Calculated properties

OH-terminated α-Al2O3(0001) with 15.3 bridging OH nm⁻², band of the umbrella of CH3 bonded to C (one mode per cell) at the reacting site after the step O-SiMe3* + ZnEt2 → O-ZnEt* + SiMe3Et (earlier: SiMe3(NMe2) binds at O-H and loses NMe2 as HNMe2), cell area 1.4 nm² / rev-vdW-DF2 (remark: not checked against measurements; the product may have lower forms) / infrared intensity (per cell, field normal to the surface): 1.0 km/mol
bare Ru(0001), band of the rock of CH3 bonded to three Ru (the higher in wavenumber of 2 such; one mode per cell) at the reacting site after the step OMe* → O* + CH3* (earlier: OMe is adsorbed alone), 1.0 nm² cell / r²SCAN+rVV10 (remark: not checked against measurements; the product may have lower forms) / infrared intensity (per cell, field normal to the surface): 0.0 km/mol
clean Ge(100)-p(2×2) with buckled dimers, band of the C-H stretch of CH2 bonded to C and N (the higher in wavenumber of 2 such; one mode per cell) at the reacting site after the step Hf(NEtMe)4 → Hf(NEtMe)3* + NEtMe*, cell area 1.3 nm² / rev-vdW-DF2 (remark: not checked against measurements; the product may have lower forms) / infrared intensity (per cell, field normal to the surface): 1.5 km/mol
silicon (001) (clean, 2x1 reconstruction), band of the antisymmetric Si-H stretch of SiH2 bonded to C and Ge (one mode per cell) at the reacting site after the step SiH3CH3(g) → SiH2CH3* + H* (at neighbouring atoms of two dimers in one row (bare Si and bare Ge)), cell area 2.4 nm² / r²SCAN+rVV10 (remark: not checked against measurements; the product may have lower forms) / infrared intensity (per cell, field normal to the surface): 3.4 km/mol
Ir(111), with a quarter layer of O in fcc hollows (2×2), band of the skeletal bend at C bonded to three C and Ru (mixed with the skeletal bend at CH bonded to two C and Ru; the 3rd highest in wavenumber of 4 such; 2 modes per cell) at the reacting site after the step Ru(EtCp)2 → C14H17Ru* + H* (Ru(EtCp)2 dissociates at a C-H bond of an ethyl's CH3), 1.0 nm² cell / PBEsol (remark: not checked against measurements; the product may have lower forms) / infrared intensity (per cell, field normal to the surface): 1.5 km/mol
clean Mo(110) surface, band of the symmetric Si-F stretch of F bonded to Mo and Si (one mode per cell) at the reacting site before the step F* + SiF3* → SiF4 (earlier: SiF4 dissociates at its bond to F), cell area 1.1 nm² / r²SCAN+rVV10 (remark: not checked against measurements) / infrared intensity (per cell, field normal to the surface): 17 km/mol
hydroxylated wurtzite ZnO(0001), with 5.6 bridging OH per nm², band of the Mo-O stretch of OH bonded to Mo and Zn (mixed with the skeletal bend at Zn bonded to four O; one mode per cell) at the reacting site after the step O-H* + MoO2Cl2 → O-MoO2Cl* + HCl, 1.1 nm² cell / r²SCAN+rVV10 (remark: not checked against measurements; the slab has an unscreened polarization field; the product may have lower forms) / infrared intensity (per cell, field normal to the surface): 0.0 km/mol
α-cristobalite SiO2(101) with a single-silanol density of 4.9 nm⁻², band of the Hf-Cl stretch of Cl bonded to Hf (2 modes per cell) at the reacting site after the step O-HfCl3* + H2Se → O-HfCl2(SeH)* + HCl (earlier: HfCl4 binds at O-H and loses Cl as HCl), cell area 1.6 nm² / PBEsol (remark: not checked against measurements; the product may have lower forms; less sure, as it couples to atoms that were held; rough, from few k-points) / infrared intensity (per cell, summed over both in-plane directions): 130 km/mol
β-phase Si3N4 (0001) surface with areal densities of 6.0 NH2/nm² and 6.0 NH/nm², band of the Si-N stretch of NH2 bonded to Hf and Si (4 modes per cell) at the reacting site after the step N-H* + Hf(OMe)4 → N-Hf(OMe)3* + MeOH, cell area 1.5 nm² / PBEsol (remark: not checked against measurements; the product may have lower forms) / infrared intensity (per cell, field normal to the surface): 160 km/mol
amorphous InGaZnO4 with 6.9 OH per nm², band of the bend of OH bonded to two Zn (the lower in wavenumber of 2 such; one mode per cell) at the reacting site after the step O-H* + O-AlCl2* → (O)2AlCl* + HCl (earlier: AlCl3 monomer binds at O-H and loses Cl as HCl), 1.2 nm² cell / r²SCAN+rVV10 (remark: not checked against measurements; one small patch, and a learned potential made the glass; other bonds also changed, which the equation doesn't show; the product may have lower forms) / infrared intensity (per cell, field normal to the surface): 0.4 km/mol
hydroxylated m-HfO2(001) with 7.6 bridging OH/nm², band of the antisymmetric Hf-O stretch of O bonded to two Hf and Mo (mixed with the Hf-O stretch of O bonded to two Hf and Mo; antisymmetric Mo-O stretch of O bonded to two Hf and Mo; the lower in wavenumber of 2 such; one mode per cell) at the reacting site after the step O-H* + O-MoO2Cl* → (O)2MoO2* + HCl (earlier: MoO2Cl2 binds at O-H and loses Cl as HCl), cell area 1.1 nm² / r²SCAN+rVV10 (remark: not checked against measurements; the product may have lower forms; less sure, as it couples to atoms that were held) / infrared intensity (per cell, field normal to the surface): 5.0 km/mol